DFT results

an isolated pair of neutral Co and Cd atoms, lowest electronic state found, relative to the separate atoms / scalar-relativistic r2SCAN (remark: not checked against measurements) / pair potential V(r) at r = 0.7 Å: 594.2 eV / pair potential V(r) at r = 0.8 Å: 355.5 eV / pair potential V(r) at r = 0.9 Å: 223.7 eV
cubic copper (Cu) [Fm-3m, cubic], B–B interstitial–interstitial complex, 108-site supercell / PBEsol on rescaled r2SCAN geometries (remark: not checked against measurements; the lone B has another site of nearly the same energy; the interaction reaches far, so further shells and periodic images may matter; only an order of magnitude, with no vibrational entropy) / log10 of the equilibrium association constant K = [XY]/([X][Y]) in dilute solution at 100 °C (pair and free-solute concentrations per host atom): 5.7 / log10 of the equilibrium association constant K = [XY]/([X][Y]) in dilute solution at 400 °C (pair and free-solute concentrations per host atom): 3.5
the gas-phase dissociation SeMe(SMe) → SeMe + SMe / ωB97M-V//ωB97X-D3(BJ) (remark: not checked against measurements) / 0 K bond dissociation energy: 2.34 eV
HF adsorbate on a clean RuAl(110) substrate, coverage 1.00 per nm², intact / r2SCAN+rVV10 (remark: at best metastable, as a reacted form is lower in r2SCAN+rVV10) / adsorbate net charge from Bader analysis: -0.07 e / work function change upon adsorption: 0.15 eV
In-Zn-O in the amorphous phase (In:Zn at. ratio 1:1), Zn atom (bonded to 4 O; 3.53 Å from the defect) at an O vacancy (charge 0; the missing O was bonded to 2 In and 1 Zn; nearest metals Zn at 1.7 Å, In at 1.7 Å, In at 2.1 Å, In at 3.2 Å and In at 3.4 Å) / r2SCAN (remark: not checked against measurements; a learned potential made the glass; with the core hole its sign may differ) / Zn 1s BE shift (initial state only) vs. mean Zn BE of the defect-free film: 0.25 eV / Zn 1s binding energy shift in the initial-state approximation, relative to the same atom without the defect: 0.07 eV
amorphous Hf2Si2O5N2, reaction Hf-O + HF → Hf-F + H-O of one molecule with one Hf-O bond, at one 2.23 Å bond picked as typical, with the attacked Hf bonded to 3 O and 2 N, and the leaving O to 1 Si and 2 Hf at angles of 117° and 129° to the bond, in the product / r2SCAN+rVV10 (remark: a learned potential made the glass; other bonds change too; the molecule falls apart with no barrier) / QTAIM charge of the attacked Hf center: 2.43 e / AIM charge on the departing oxygen atom: -1.48 e / partial charge (Bader) on the molecule's F: -0.79 e / partial charge (Bader) on the transferred H: 0.65 e
a single Pt adatom on Si(111), with one H on each top Si atom / transition-state theory on PBEsol with r2SCAN+rVV10's prefactor (remark: the same calculation in r2SCAN+rVV10 missed its lab check on barriers; it lies within the top layers, so is no ordinary adatom) / k_hop per path along the easiest direction (T = 25 °C): 0.0045 s⁻¹ / k_hop per path along the easiest direction (T = 100 °C): 3.8 s⁻¹ / k_hop per path along the easiest direction (T = 250 °C): 8200 s⁻¹ / k_hop per path along the easiest direction (T = 400 °C): 580000 s⁻¹
amorphous InGaZnO4 capped with amorphous SiO2 (model no. 2), In atom (bonded to 5 O at 2.04 to 2.47 Å and 1 F at 2.19 Å; bonded to the added F; at the interface) at an O vacancy with added 2 F (charge 0; 2.0 Å into the amorphous InGaZnO4 from the interface) in a stack / PBEsol ΔSCF on HSE06 geometries (remark: atoms' shifts narrowly missed their lab check; one small model of the interface) / In 3d core-level shift (CLS) referenced to the same atom in the defect-free cell: 0.43 eV / In 3d binding-energy shift excluding final-state screening, vs. the same atom with no defect: 0.38 eV / contribution of final-state screening to the indium 3d XPS shift compared with the same atom without the defect: 0.05 eV
Ru(chd)(CO)3 adsorbed on Ru(0001) precovered with 1.3 chd per nm², 1.59 nm² cell, chd: 1,3-cyclohexadiene / RPBE//rev-vdW-DF2 (remark: the same calculation in rev-vdW-DF2 missed its lab check on clean surfaces; the search may have missed a lower arrangement of the layer) / binding energy to the surface (negative if bound): -0.84 eV / ΔE_ads relative to the clean surface (positive = weaker adsorption): 0.35 eV
the gas-phase reaction Ge(NMe2)4 + H2O → Ge(NMe2)3(OH) + HNMe2 / ωB97M(2)//PBE0-D3(BJ) (remark: not checked against measurements; the barrier from the reactants' complex may be much higher) / H_TS − ΣH(separated reactants) at 298 K, one step: 70.5 kJ/mol
antipolar Pbca phase of HfO2 with 6.25% cation-site Al and 3.12% anion-site F substitution, stress-free, one quasi-random Hf30Al2O62F2 cell / HSE06 on r2SCAN+rVV10 geometries (remark: not checked against measurements) / ΔE relative to the polar Pca2_1 phase: 7.2 meV per formula unit
4H-silicon carbide, Si-site Zr (Zr_Si), 4H polytype, quasi-cubic (k) Si site, neutral, 1e20 defects/cm³, averaged over directions / r2SCAN + T-matrix and Boltzmann transport (remark: this method missed its lab check) / lattice thermal conductivity suppression (1 − κ_L/κ_L,0) at 300 K: 61 % / Δ(1/κ) at 300 K: 3.7 m K/kW
Ga–N bond cleavage in Ga(OH)2(H2O)-NHGa(OH)2(H2O) (GaN cluster model) by HF2⁻ and NH4⁺ in aqueous solution, 3 further explicit waters, etchant at 1 mol/L, its parts already together, a path on which the metal first binds the new group / r2SCAN-D4/SMD//B3LYP-D4 (remark: this method missed its lab check; includes the metal's uptake of water; the metal may hold too few waters; forms with a further bridge, which can be much lower, were left out) / ΔG of the reactant complex vs. separated reactants (25 °C): -21.0 kJ/mol / activation free energy from the separated reactants to the first transition state (Ga–F bond formation) at 25 °C: -0.1 kJ/mol / Gibbs free energy at 25 °C of intermediate Int1 (after the metal binds a new ligand other than water, before bond cleavage) referenced to the infinitely separated reactants: -30.9 kJ/mol / G_rel(TS2) at 25 °C (Ga–F bond making, isolated reactants = 0): -9.6 kJ/mol / free energy of intermediate 2, with the bond unbroken and a new non-aqua ligand on the metal centre, relative to the isolated reactants at 25 °C: -45.1 kJ/mol / G(TS3, Ga-N breaking) − ΣG(isolated reactants) at 25 °C: 8.0 kJ/mol
gaseous Ca(OH)2, name: dihydroxocalcium / r2SCAN-D4//ωB97X-D3(BJ) (remark: not checked against measurements) / VIE: 8.87 eV / IP_ad: 8.46 eV / adiabatic electron affinity E_ea: 0.39 eV / VDE of the anion: 0.50 eV
layer-ordered wurtzite AlN with In on 8.33% of cation sites, filling one basal plane after the next adjacent one, stress-free, Al44In4N48 cell, single domain / r2SCAN (remark: not checked against measurements) / piezoelectric coefficient e33: 1.37 C/m2 / piezoelectric coefficient e31: -0.57 C/m2 / piezoelectric coefficient e15: -0.33 C/m2 / e31,eff of a substrate-clamped thin film: -0.95 C/m2
In2O3 (Ia-3) doped with gallium to 9.5×10²⁰ cm⁻³ (3.12% of the indium sites), periodic array of neutral dopants, site beside 6 O, at the undoped r2SCAN lattice, site symmetry -3, no spin-orbit coupling / HSE06 on r2SCAN geometries (remark: this method missed its lab check; another form is close in energy, and other methods may prefer it) / calculated shift in bandgap energy from the undoped to the doped crystal (host-like band edges): -0.028 eV
wurtzite AlN with Ge on 12.5% of the cation sites and compensating vacancies on 4.17% of the cation sites, stress-free, one quasi-random Al40Ge6N48 cell, uniform polarization reversal through the layered hexagonal structure / LDA (remark: the same calculation in r2SCAN+rVV10 missed its lab check; real films switch at far lower fields) / homogeneous-switching coercive field from the path's steepest slope, forward: 27.0 MV/cm / intrinsic coercive field from the maximum slope of the switching path, backward: 25.4 MV/cm
alpha-cristobalite SiO2 (101) surface carrying 4.9 × 10¹⁴ single silanols/cm², gain peak (mostly the antisymmetric deformation of CH3 bonded to C) in the infrared difference spectrum (after less before, reacting groups only, field normal to the surface, 20 cm-1 line width) of the step O-H* + Si(nPr)Cl3 → O-Si(nPr)Cl2* + HCl, 1.6 nm² cell / r2SCAN+rVV10 (remark: not checked against measurements; the product may have lower forms) / per-cell gain in infrared absorption intensity, given as that of one equally tall line: 6.2 km/mol
amorphous Si3N4, surface groups: 4.3 NH2/nm² + 4.3 NH/nm², reaction Mo(CO)6 → Mo(CO)5* + CO at a full inhibitor layer of butanoic acid (bound by nPrCOOH + NH2* → C4H7O2* + NH3; 4.3 per nm²), 1.16 nm² cell, gas at 10 Pa / transition-state theory on HSE06-D3(BJ)//r2SCAN+rVV10 (remark: not checked against measurements; its edge-sharing tetrahedra may be unusually reactive; one patch of a glass that a learned potential made; the slab has a lower form; with estimated vibrations) / log₁₀ of the net reaction rate per surface site (s⁻¹) at 150 °C, side reactions ignored: -24.9 / log₁₀ of the net reaction rate per surface site (s⁻¹) at 250 °C, side reactions ignored: -20.2 / log₁₀ of the net reaction rate per surface site (s⁻¹) at 350 °C, side reactions ignored: -17.0
dissociation of adsorbed Al(CH3)3F into adsorbed Al(CH3)3 and F on Rh(111) / RPBE//rev-vdW-DF2 (remark: a bond is so stretched that an adsorbate may be little more than its pieces; a pose with a barely broken bond is lower; only an estimate, as no saddle converged) / transition-state energy relative to the adsorbed reactant: 0.76 eV
cubic zirconium nitride (ZrN) [Fm-3m, cubic], Ru diffusion via vacancies, on Zr's site, paired with a vacancy of Zr / r2SCAN (remark: this method missed its lab check; a lower path may be missing) / activation energy of diffusion at a fixed vacancy concentration: 2.53 eV
C49 hafnium disilicide / r2SCAN + Boltzmann transport (remark: this method missed its lab check) / phonon-limited electrical resistivity along a at 673 K: 35.0 μΩ-cm / phonon-limited electrical resistivity along b at 673 K: 91.0 μΩ-cm / ρ_c(673 K), phonon-limited: 28.9 μΩ-cm / direction-averaged phonon-limited resistivity at 673 K: 40.4 μΩ-cm
gas-phase ion-pair formation e⁻ + EtPO3H2 → PO(OH)2⁻ + C2H5⁺ + e⁻, parent molecule: ethylphosphonic acid / B2GP-PLYP-D3(BJ)//ωB97X-D3(BJ) (remark: not checked against measurements) / thermodynamic threshold energy at 0 K: 9.56 eV
cubic silver (Ag) [Fm-3m, cubic], Rh at a substitutional site (Rh_Ag), 108-site supercell / r2SCAN / QTAIM atomic charge q(Rh): -0.24 e / minimum Rh-Ag distance: 2.87 Å / Rh off-site displacement: 0.00 Å / nearest-neighbour coordination of rhodium: 12 / Ω_rel: -5.0 Å3 / hydrostatic component of the elastic dipole, Tr(P)/3: -3.2 eV